Computed values

Calculations on Zr2AgNi3In2 (P-4m2) (-3% uniaxial strain along [001]) with SOGGA11 yield a volume of 17.4 A^3/atom.